the gas-phase dissociation HfF(OH)3 → HfF(OH)2 + OH | r²SCAN-D4//ωB97X-D3(BJ) (remark: not checked against measurements) | bond dissociation energy at 0 K 5.55 eV
hydrogen-terminated Si(111) surface with one H atom bonded to each topmost Si, reaction Si-H* + AlMe3 → Si-AlMe2* + CH4 (ligand exchange on a hydrogen-ended surface), 1.15 nm² supercell | HSE06-D3(BJ)//r²SCAN+rVV10 with a CCSD(T) cluster correction (remark: not checked against measurements) | adsorption energy before reaction (negative if bound) -0.49 eV | reaction energy (from the separated reactants to the separated products) -0.74 eV | reaction energy (from the separated reactants to the adsorbed products, before desorption) -0.91 eV | desorption energy of the gaseous product 0.16 eV
gaseous SrH, name: strontium monohydride | CCSD(T)//ωB97X-D3(BJ) (remark: not checked against measurements) | vertical ionization energy 5.30 eV | adiabatic ionization energy 5.28 eV | vertical electron affinity 0.89 eV | adiabatic electron affinity 0.93 eV | anion vertical detachment energy 0.95 eV
two-Si-backed N dangling-bond trap near the Si₃N₄-on-Si(001) interface, 1.6 Å into the amorphous Si3N4 from interface 2, total charge 0, reaction: N-H → bare N + H in a nearby bond | r²SCAN + harmonic transition-state theory (remark: one path at one site in one model; only H's modes are counted, with one too many at the saddle; no tunnelling; not checked against measurements) | kinetic isotope effect on the forward rate, hydrogen over deuterium (at 125 °C) 3.7 | kinetic isotope effect on the forward rate, hydrogen over deuterium (at 400 °C) 1.9 | kinetic isotope effect on the reverse rate, hydrogen over deuterium (at 125 °C) 1.7 | kinetic isotope effect on the reverse rate, hydrogen over deuterium (at 400 °C) 1.3
α-Ga₂O₃ in R3̄c, P(O), defect charge -1, concentration 1e20 cm⁻³, carrier-phonon scattering not included | PBEsol (partly with r²SCAN force constants) + T-matrix and Boltzmann transport (remark: the same calculation in r2SCAN missed its lab check on dopants that give free carriers) | mean phonon-defect scattering rate from the mass change alone (1.5 THz) 0.012 ns⁻¹ | mean phonon-defect scattering rate from the mass change alone (2 THz) 0.036 ns⁻¹ | mean phonon-defect scattering rate from the mass change alone (3 THz) 0.18 ns⁻¹ | mean phonon-defect scattering rate from the mass change alone (4 THz) 0.37 ns⁻¹ | mean phonon-defect scattering rate from the mass change alone (6 THz) 0.46 ns⁻¹ | mean phonon-defect scattering rate from the mass change alone (8 THz) 12 ns⁻¹
GeSi3 in P-4m2, Ir on Ge's site, an ordered alloy | r²SCAN (remark: the spin is unsure) | unpaired electrons (charge +1) 0.0 | unpaired electrons (charge 0) 1 | unpaired electrons (charge -1) 0.0 | local moment on the Ir atom (charge 0, in its PAW sphere) 0.21 μB
a free-standing (112) film of 8 cation layers cut from tetragonal (P42/nmc) Hf0.5Zr0.5O2, indexed on a 3.6 × 3.6 × 5.2 Å cell, Hf and Zr in alternate planes, with 3 × (O replaced by NH) on each face per 37 Å² cell | HSE06 on r²SCAN+rVV10 geometries (remark: not checked against measurements; sensitive to the arrangement of H; the k-mesh can miss a band edge) | electron affinity (from the bulk band edge, mean of both faces) 0.22 eV
a-HfO₂ with an OH site density of 6.7 sites/nm², 2,2,6,6-tetramethyl-3,5-heptanedione (enol) adsorbed, 2.39 nm² supercell | transition-state theory on HSE06-D3(BJ)//r²SCAN+rVV10 (remark: not checked against measurements; one patch of a glass that a learned potential made) | Arrhenius activation energy of molecular desorption (250 °C) 1.71 eV | log10 of the rate constant of molecular desorption in s⁻¹ (150 °C) -1.4 | log10 of the rate constant of molecular desorption in s⁻¹ (250 °C) 2.5 | log10 of the rate constant of molecular desorption in s⁻¹ (350 °C) 5.1 | log10 of the rate constant of molecular desorption in s⁻¹ (450 °C) 7.0
Ru-site S at the [11̄0] symmetric tilt Σ3 (112) grain boundary in CsCl-type RuAl, one solute per 0.87 nm² of boundary area | r²SCAN (remark: not checked against measurements; the host has moments that may be an artifact) | Rice-Wang change in the work of separation per solute atom (negative if embrittling) (solute at its most stable site on either fracture surface) -3.25 eV | change in the work of separation per area (solute at its most stable site on either fracture surface) -0.60 J/m² | free-surface segregation energy from a substitutional site in bulk RuAl (negative if bound) (solute at its most stable site on either fracture surface) -4.22 eV
the reaction cyclo[CCCHCHCHCH]* → CCHCHCHCHC* on Ru(0001) | harmonic transition-state theory on RPBE//rev-vdW-DF2 | log10 of the forward rate constant in s⁻¹ (200 °C) 4.9 | log10 of the forward rate constant in s⁻¹ (300 °C) 6.4 | log10 of the forward rate constant in s⁻¹ (400 °C) 7.4 | log10 of the backward rate constant in s⁻¹ (300 °C) 3.8
adsorbate-free Mo(110), N atom (bonded to H, C and N, and to Mo of the surface) of intact adsorbed benzotriazole, adsorbed at an areal density of 0.89/nm² | PBEsol ΔSCF on r²SCAN+rVV10 geometries (remark: not checked against measurements) | core-level N 1s binding-energy shift (relative to N bonded to H, C and N in gaseous benzotriazole, after adding the adsorbate-free surface's work function) -1.58 eV
N on O's site in amorphous InGaZnO4 of low density (5.24 g/cm³), at an O site originally bonded to Zn at 1.86 Å, Zn at 1.89 Å, In at 2.05 Å, Fermi level at the conduction band minimum, against ½N2 and ½O2 | HSE06 (relaxed in HSE06) (remark: a learned potential made the glass; not checked against measurements, and a related check on crystals missed; one site in one model) | formation energy (charge +1) 5.74 eV | formation energy (charge 0) 4.32 eV | formation energy (charge -1) 3.67 eV
gas-phase reaction MgHCl⁻ → MgCl⁻ + H | ωB97M-V//ωB97X-D3(BJ) (remark: not checked against measurements) | dissociation energy at 0 K 1.83 eV
AlMe2(OiPr) adsorbed on β-Si3N4(0001) with 6.0 F and 6.0 NH per nm², associative (non-dissociative) adsorption at 0.67 nm⁻² | RPBE-D3//r²SCAN+rVV10 (remark: not checked against measurements; counts from the monomer, though the vapour can be largely dimers; at best metastable, as a reacted form is lower in r2SCAN+rVV10) | adsorption energy (negative if bound) -0.75 eV
the reaction Ta((CH3)3CN)(NH3)* → Ta(NH3)* + (CH3)3CN* on N-terminated ε-TaN(10-11) | r²SCAN+rVV10//rev-vdW-DF2 (remark: this method puts whole depositions too far uphill) | reaction energy (each species adsorbed separately) 0.05 eV
silicon at the coincidence-lattice interface of copper (111) with the titanium-terminated (111) face of TiN, optimal segregation site, A = 0.66 nm² per solute, coincidence lattice of 4:3 surface meshes, azimuthal rotation 30°, TiN strained by -2.4% and -2.4% | r²SCAN (remark: an idealized interface, with no sites tried inside the TiN) | shortest Si-Cu distance from the solute 2.36 Å | shortest Si-Ti distance from the solute 2.73 Å | Bader charge of the Si solute -0.39 e | Hirshfeld magnetic moment of the Si solute 0.00 μB | Voronoi volume of the Si solute 12.0 Å³
TaCl₅ on Al-terminated Al₃Ta(110) | detailed balance with unit sticking on RPBE//rev-vdW-DF2 (remark: the same calculation in rev-vdW-DF2 missed its lab check on binding energies) | log10 of the desorption rate constant in s⁻¹ (200 °C) 8.4 | log10 of the desorption rate constant in s⁻¹ (300 °C) 9.9 | log10 of the desorption rate constant in s⁻¹ (400 °C) 10.9
gaseous Ir(MeCp)(CO), name: carbonyl(methylcyclopentadienyl)iridium | B2GP-PLYP-D3(BJ)//ωB97X-D3(BJ) (remark: not checked against measurements; a ground state's spin is unsure) | vertical ionization energy 6.93 eV | adiabatic ionization energy 6.69 eV | vertical electron affinity 1.44 eV | adiabatic electron affinity 1.76 eV
Hf(NH₃)Cl₄* dissociation to Hf(NH₂)Cl₄* + H* on the HfN(100) surface exposing both Hf and N | rev-vdW-DF2 (remark: the program warned about an electronic state; a much lower path may exist) | N-H distance in the transition state (breaking bond) 1.39 Å | magnitude of the transition state's imaginary frequency (rigid slab) 1463 cm-1 | net Bader charge on the adsorbate in the transition state -0.78 e | zero-point correction to the forward barrier -0.16 eV
H-terminated 4H-SiC(0001) (one H per surface Si atom), band of the torsion of CH3 bonded to Si (2 modes per cell) at the reacting site after the step Si-H* + SiMe3(NMe2) → Si-SiMe3* + HNMe2, cell area 1.0 nm² | rev-vdW-DF2 (remark: the product may have lower forms; less sure, as it couples to atoms that were held) | harmonic wavenumber (intensity-weighted mean) 292 cm-1
Y on Hf's site in free-standing monolayer 1T-HfS2 | rev-vdW-DF2 (remark: depends on the cell's size; not checked against measurements) | formation energy when neutral (from hcp Y and hcp Hf) 0.33 eV
clean copper (111) surface, reaction [C5H4N]* + HfCp(NMe2)3 → NMe2* + [C5H4N]Hf(C5H5)(NMe2)2* (HfCp(NMe2)3 = (cyclopentadienyl)tris(dimethylamido)hafnium) at a full inhibitor layer of pyridine (bound by pyridine → C5H4N* + ½ H2; 4.7 per nm²), less one molecule per cell,, in-plane cell area 1.48 nm², pressure of the gas 10 Pa | transition-state theory on optB88-vdW//r²SCAN+rVV10 (remark: not checked against measurements; a surface atom is drawn up, over an unknown barrier; from a constrained structure, not a true saddle; the final products' energy is unknown; with estimated vibrations) | log10 of the net rate per site in s⁻¹, ignoring competing reactions (150 °C) -25.5 | log10 of the net rate per site in s⁻¹, ignoring competing reactions (250 °C) -21.2 | log10 of the net rate per site in s⁻¹, ignoring competing reactions (350 °C) -18.1
SiF3 adsorbed on Si-terminated TaSi2(10-12) | optB88-vdW//rev-vdW-DF2 (remark: the same calculation in rev-vdW-DF2 missed its lab check) | formation energy (against HF(g), SiH4(g) and H2(g)) -4.62 eV
α-quartz SiO2 in P3221, C on O's site next to Ga on Si's site, charge 0, spin 1/2, about C1 symmetry, nucleus: O with 1 Si at 1.60 Å and 1 Ga at 1.77 Å, 3.08 Å from the atom with the most spin | DD-PBE0 on HSE06 geometries | isotropic ¹⁷O hyperfine coupling a -3.40 MHz | axial ¹⁷O hyperfine coupling b (A∥ = a + 2b) -1.58 MHz | quadrupole coupling eQVzz/h of ¹⁷O -4.64 MHz | net spin on the atom (in its Voronoi cell) 0.008 electrons
ZrN in Fm3̄m, Co(N) | r²SCAN | Bader charge of Co -1.90 e | magnetic moment of Co 0.0 μB | relaxation volume 9.8 Å³ | shortest Co-Zr distance 2.36 Å
aqueous-phase reaction GeH(SiH₃)₂-GeH₃ + F⁻ (Ge–Ge cleavage, SiGe cluster model), reactants plus 3 explicit H2O, etchant conc. 1 M, direct non-adduct route | PBE0-D3(BJ)/SMD//B3LYP-D4 (remark: this method missed its lab check; ωB97M-V's barriers for Ge and SiGe are far above those from measured etch rates) | Gibbs energy barrier at 25 °C (largest rise from the reactants or any minimum reached first) 169.7 kJ/mol | log10 of the Eyring rate per bond in s⁻¹ (25 °C, 1 mol/L of etchant) -16.9
SiH(a) → H(a) + Si(a) on the Mo₅Si₃(110) surface terminated by Si | harmonic transition-state theory on optB88-vdW//rev-vdW-DF2 (remark: the same calculation in rev-vdW-DF2 missed its lab check on barriers) | log10 of the forward rate constant in s⁻¹ (200 °C) 9.7 | log10 of the forward rate constant in s⁻¹ (300 °C) 10.3 | log10 of the forward rate constant in s⁻¹ (400 °C) 10.7 | log10 of the backward rate constant in s⁻¹ (300 °C, per site at unit coverages) 10.9
the reaction cyclo[C(CH2CH3)CH2CH2CHCH]* → EtCpH* + H* on Si-terminated IrSi(011) (axes b < a < c), EtCpH: 1-ethylcyclopentadiene | harmonic transition-state theory on r²SCAN+rVV10//rev-vdW-DF2 (remark: the same calculation in rev-vdW-DF2 missed its lab check on barriers) | log10 of the forward rate constant in s⁻¹ (200 °C) 3.3 | log10 of the forward rate constant in s⁻¹ (300 °C) 5.0 | log10 of the forward rate constant in s⁻¹ (400 °C) 6.2 | log10 of the backward rate constant in s⁻¹ (300 °C, per site at unit coverages) 3.0
4H-SiC (space group P6₃mc) in which N replaces 2.08% of the C atoms (1.0×10²¹ cm⁻³), periodic supercell, dopant charge state q = 0, k site next to 4 Si, undoped r2SCAN cell parameters, site point group 3m, SOC not included | LAK on r²SCAN geometries (remark: not checked against measurements; another form is close in energy, and other methods may prefer it) | number of free electrons per dopant 1
ferroelectric orthorhombic ZrO₂, Cl(O), Wyckoff 4a site, coordinated by 3 Zr and 1 O, mean neighbour distance 2.23 Å | HSE06 | distance from the Cl atom to its nearest neighbour, Zr (charge +1) 2.39 Å | displacement of the Cl atom from the lattice site (charge +1) 0.29 Å | distance from the Cl atom to its nearest neighbour, Zr (charge 0) 2.40 Å | displacement of the Cl atom from the lattice site (charge 0) 0.26 Å | distance from the Cl atom to its nearest neighbour, Zr (charge -1) 2.42 Å | displacement of the Cl atom from the lattice site (charge -1) 0.27 Å
a-Al₂O₃ with an OH site density of 7.2 sites/nm², dimethylbis(methylcyclopentadienyl)hafnium adsorbed, 2.22 nm² supercell | optB88-vdW//r²SCAN+rVV10 (remark: not checked against measurements; includes a surface proton's move; one patch of a glass that a learned potential made; the slab has a lower form) | molecular adsorption energy (negative if bound) -1.20 eV
two-atom system of uncharged Ni and As in free space, lowest-energy electronic solution found, head-on encounter, energy as ECM | scalar-relativistic CCSD(T) (remark: not checked against measurements) | distance of closest approach (at 1 eV) 1.669 Å | distance of closest approach (at 3 eV) 1.586 Å | distance of closest approach (at 10 eV) 1.426 Å | distance of closest approach (at 30 eV) 1.227 Å | distance of closest approach (at 100 eV) 0.993 Å